Simulation summary

orthorhombic NaFe(PO₄)F in #60 / r2SCAN+U / electron mass (along c): 34 m_e